DFT results

perovskite zinc metagermanate (No. 62), Sn dopant on a Zn site, 1 out of 8 by r²SCAN => lattice parameter along the a axis 5.139 Å, lattice parameter b 7.359 Å, unit-cell parameter c 5.054 Å, mean distance between the dopant and its 4 nearest neighbours 2.302 Å, lattice volume change on a per-atom basis 3.190 %
Zr2HfSiO8 (I-4) by AM05 (remark: doubtful: it includes the strain energy of another functional's geometry) => ΔE_mix vs. I41/a ZrHfO₄ and I41/a ZrSiO₄ -4.114 meV atom⁻¹
TaNbVW(110) surface (No. 216), thickness t = 9.0 Å by HISS+SOC => N(E) within ~0.2 eV of E_F 0.838 states/eV per atom
RhCo2NiAl4 (R-3m), (10-10) surface, 4.7 Å film by HSE => N(E) within ~0.2 eV of E_F 0.315 states/eV per atom, spin polarisation of the electronic states near the Fermi level 21.25 %, maximum spin magnetic moment on a single atom 1.879 μ_B
La₃GaO (No. 123), neutral H in an interstitial position, pure-element reservoirs, 25-atom supercell by HSE (remark: doubtful: it includes the strain energy of another functional's geometry) => formation energy E_f -0.62 eV
TaWS₃Te (No. 8) by r2SCAN+D3(BJ) => formation enthalpy -0.88 eV per atom
Mg4In3Cd (P4/mmm) by MACE-MPA-0 (machine-learned potential) => V/N 23.1 Å³/atom
HfZr₂S₄Se₂ (No. 164), neutral S antisite on the Se site, pure-element reservoirs, 36-atom supercell by PET-OMAD-S (machine-learned potential) (remark: doubtful: it includes the strain energy of another functional's geometry) => formation energy E_f -0.35 eV
ZrNb2CN2 (P-3m1), (10-10) surface, 8.2 Å film by optB88-vdW => work function Φ 4.32 eV
TaFe4Al3 (P4/mmm), (110) surface, 4.1 Å film by HSE => N(E) within ~0.2 eV of E_F 0.299 states/eV per atom, maximum spin magnetic moment on a single atom 3.040 μ_B
Sc₃Rh₇P₄ (No. 12), neutral vacant Sc site (14-fold site), periodic cell with 28 atoms by GGA-PBEsol => N(E) within ~0.4 eV of E_F 0.509 states/eV per atom
NaCdAs (No. 62) by GGA-PBEsol => formation enthalpy -0.37 eV per atom
Mg₃PdGa₂Al₃ (No. 157), neutral vacant Ga site, pure-element reservoirs, 27-atom supercell by MACE-MPA-0 (machine-learned potential) => formation energy E_f 0.99 eV
LaAu(001) surface (No. 62), thickness t = 11.8 Å by r2SCAN+D3(BJ)-ATM => work function Φ 2.72 eV
Hf₆AgSb₂(10-10) surface (No. 189), thickness t = 6.7 Å by SevenNet-l3i5 (machine-learned potential) => E_surf 1.04 J m⁻²
Mg2GeSi2O8 (C2/m), neutral Ge-on-Mg antisite, 26-atom cell by DSH => calculated maximum gap around the Fermi energy 4.279 eV, calculated energy of the lowest unoccupied state relative to the highest occupied state 4.279 eV
K₂NiCl₄(001) surface (No. 139), thickness t = 15.0 Å by r²SCAN => ionization potential 5.44 eV
Cd₂Zn₅S₅Se₂ (No. 160), Cl dopant on a S site (site 4 of 5), 1 out of 15 by r2SCAN+D3(BJ)-ATM => substitution energy E_sub 1.18 eV
chalcopyrite ZnGeP2 (I-42d), Nb substituting for Ge, 1 in 8 by r²SCAN => total magnetization of the cell 1 μ_B, maximum spin magnetic moment on a single atom 0.568 μ_B
α-gallium oxide, As dopant on an O site, 1 out of 24 by HSE => calculated maximum gap around the Fermi energy 1.475 eV, calculated energy of the lowest unoccupied state relative to the highest occupied state 1.475 eV, total magnetization of the cell 1 μ_B, maximum spin magnetic moment on a single atom 0.328 μ_B [expt.: undoped Ga2O3 (α, corundum, R-3c): band gap 5.1 eV]
HfCrPt₆ (No. 123), neutral vacant Cr site, periodic cell with 32 atoms by PBEsol+DMFT => largest long-lived d-shell local moment in the paramagnetic state 3.873 μ_B, maximum short-time (τ = 0) d-shell moment 4.040 μ_B
Zr₆NbRh₅(001) surface (No. 71), thickness t = 13.7 Å by r2SCAN+SOC (remark: doubtful: it includes the strain energy of another functional's geometry) => E_surf 1.63 J m⁻²
BeAg2SnTe4 (I-42m) by GGA-PBEsol => softest optical mode frequency at q = 0 (negative if unstable) 37.46 1/cm
CaAl2Se4 (I422), (100) surface, 3.7 Å film by GGA-PBEsol => calculated lowest direct bandgap 2.921 eV
arsenic trioxide (No. 4) by rVV10 => formation enthalpy -1.28 eV per atom [expt.: As2O3 (phase not stated): formation enthalpy -1.356 eV/atom (298 K)]
Hf₂Ir(001) surface (No. 139), thickness t = 20.8 Å by LDA => N(E) within ~0.2 eV of E_F 0.800 states/eV per atom
Sc₅Si₆ (No. 10), Ti dopant on a Sc site (site 2 of 3), 1 out of 20 by HISS => N(E) within ~0.4 eV of E_F 0.307 states/eV per atom
YAu2GaAl (P4/nmm), neutral Ga vacancy, 30-atom cell by r²SCAN => N(E) within ~0.4 eV of E_F 0.427 states/eV per atom
LaTi₂Ga₄ (No. 139) by r²SCAN => N(E) within ~0.2 eV of E_F 0.769 states/eV per atom
Hf₄TiC₂N₃ (No. 71), Cl dopant on a C site, 1 out of 6 by GGA-PBEsol => N(E) within ~0.4 eV of E_F 0.330 states/eV per atom
Mo₂ReS₅Te (No. 8) by rVV10 => N(E) within ~0.2 eV of E_F 0.429 states/eV per atom, Voigt–Reuss–Hill shear modulus 26.49 GPa, Hill Young's modulus E_H 66.82 GPa, VRH Poisson's ratio 0.261
ordered MgS₀.₅Te₀.₅ (No. 122) by HSE => calculated band gap 3.35 eV